DFT results

* CaZn2AlSi (space group I-4m2), (100) surface, 6.0 Å film: DFT-PBEsol E_surf 1.09 J/m^2
* Ag2 Ni1 O2 Se2 Sr2(100) slab (space group #139), 4.0 Å thick film: DFT-HSE06 (remark: doubtful: it includes the strain energy of another functional's geometry) E_surf 0.82 J/m^2